| compound | space group | functional | NN Rh–Ga separation [Å] | shortest Nb–Nb bond length [Å] |
|---|---|---|---|---|
| Ga₃RhNb₂ | P6₃/mmc, #194 | DFT-r2SCAN | 2.51 | 2.82 |